Computed values

[HISS] Sc6InGa5 (Immm, no. 71): DOS near EF (about ±0.4 eV) = 0.411 states/eV per atom
[r2SCAN+rVV10] HfPt4S2Se8 (P-3m1, no. 164), neutral Vac_S, 45-atom cell, from the pure elements (remark: doubtful: it includes the strain energy of another functional's geometry): energy of formation = 2.20 eV
[PBEsol] Mg2Rh (I4/mmm), (110) surface, 4.5 Å film: E_vac − EF = 3.91 eV
[SCAN] Mg4Pt2PdAu (R-3m), neutral Au vacancy, 32-atom cell, from the pure elements (remark: doubtful: it includes the strain energy of another functional's geometry): energy of formation = 1.13 eV
[AM05] InGa5Sb6 (R3), neutral In-on-Ga antisite (site 2 of 3), 24-atom cell, from the pure elements (remark: doubtful: it includes the strain energy of another functional's geometry): energy of formation = 0.19 eV
[HSE06] MnNi3 (I4/mmm), (100) surface, 8.8 Å film: DOS near EF (about ±0.2 eV) = 0.266 states/eV per atom, degree of spin polarisation around EF = -3.59 %, largest single-site spin moment (m_max) = 4.175 μ_B
[r2SCAN] Hf2Nb2C3 (P-1, no. 2): DOS near EF (about ±0.4 eV) = 0.305 states/eV per atom
[r2SCAN] Ba2Mg4Sn3Sb (P-4m2, no. 115), Ge_Sb, 1 in 4: cell length a = 4.947 angstrom, lattice parameter c = 11.93 angstrom, mean dopant–neighbour distance over the 4 closest atoms = 2.791 angstrom, change in cell volume per atom = -1.020 %
[r2SCAN] Y2Ru3CoSi4 (P-4m2, no. 115), neutral Y_i, 30-atom cell, from the pure elements: energy of formation = 5.79 eV
[HSE06] Ba3RuN3(0001) slab (P63/m, no. 176), 10.9 Å film: ionization potential = 2.27 eV
[PBEsol] PtCoGe, thin (010)-oriented layer, about 9 Å thick (on the ordered crystal's own axes), with Ru for the outermost Co: average nearest-neighbor distance ⟨dNN⟩ = 2.411 angstrom, separation of the outermost nuclei along the surface normal = 7.731 angstrom, separation between a replacement atom and the closest atom in the rest of the thin film = 2.438 angstrom
[r2SCAN+D3(BJ)-ATM] ZnSeF(100) slab (C2, no. 5), 13.6 Å film (remark: doubtful: it includes the strain energy of another functional's geometry): surface energy σ = 0.40 J m-2
[PBEsol] ordered InAs0.2Sb0.8(010) slab (Cm, no. 8), 4.6 Å film: surface energy σ = 0.38 J m-2
[r2SCAN] Sc4GaC2Bi (P-6m2), neutral Bi vacancy, 32-atom cell: mean radial shift ⟨Δr⟩ of the defect's first neighbours (negative if inward) = -0.003 angstrom, maximum host-atom displacement = 0.239 angstrom
[r2SCAN] ordered Ba0.5Ca0.5(001) slab (P4/nmm, no. 129), 9.0 Å film: DOS near EF (about ±0.2 eV) = 1.481 states/eV per atom
[vdW-DF3-opt1] TaMo(100) slab (P4/nmm, no. 129), 9.6 Å film: E_vac − EF = 4.13 eV
[PBEsol] cubic Laves phase YCo2 (Fd-3m, no. 227), Ca_Y, 1 in 8: ΔE_sub = 1.02 eV
[HSE06] NaO2 (Pa-3), (001) surface, 10.9 Å film: theoretical energy band gap = 2.33 eV
[r2SCAN] Pt3Te8 (R-3): DOS near EF (about ±0.4 eV) = 0.459 states/eV per atom
[vdW-DF-C09] RhCo3Ni2 (P3m1, no. 156): theoretical energy band gap = 0.00 eV
[PBEsol+DMFT] RuInO4 (P2/c) (remark: not the ground state): largest long-lived d-shell local moment in the paramagnetic state = 2.310 μ_B, largest instantaneous d-shell magnetic moment = 2.634 μ_B
[PET-OMat-S (machine-learned potential)] FePd3 (P63/mmc, no. 194), Mo_Fe, 1 in 6: ΔE_sub = 0.15 eV
[LDA] Cs2Sr2PAs (P4mm), neutral P-on-As antisite, 24-atom cell, from the pure elements (remark: doubtful: it includes the strain energy of another functional's geometry): energy of formation = 0.26 eV
[LDA] La4Zn2O(001) slab (I4/mmm, no. 139), 14.6 Å film: E_vac − EF = 2.33 eV
[r2SCAN+D3(BJ)] V2TiMoS8 (Pmm2, no. 25), P_S (next to 2 Mo and 1 V), 6.25% P: cell length a = 3.216 angstrom, length of lattice vector b = 11.81 angstrom, lattice parameter c = 5.602 angstrom, mean dopant–neighbour distance over the 3 closest atoms = 2.383 angstrom, change in cell volume per atom = -0.403 %
[PET-OMat-S (machine-learned potential)] Sc2Fe3Ir (R-3m), Co substituting for Fe, 1 in 12: ΔE_sub = -0.09 eV
[PBEsol] InGe3 (I4/mmm, no. 139): theoretical energy band gap = 0.00 eV
[PBEsol] SrCa2Zn2 (Cmmm, no. 65): formation energy from the elements = -0.17 eV atom⁻¹
[vdW-DF-cx] Ra2CdBi2 (Ibam, no. 72), neutral Cd_i, 30-atom cell: theoretical occupied-unoccupied gap = 0.000 eV
[HSE06] MgZr(100) slab (P4/nmm, no. 129), 9.2 Å film (remark: doubtful: it includes the strain energy of another functional's geometry): surface energy σ = 1.50 J m-2
[optB88-vdW] InHS (P-1, no. 2), Sb_S, 1 in 8 (remark: doubtful: it includes the strain energy of another functional's geometry): ΔE_sub = 2.45 eV
[PET-OMat-S (machine-learned potential)] Sc6ZnSe5 (C2/m): volume per atom = 20.7 Å³ per atom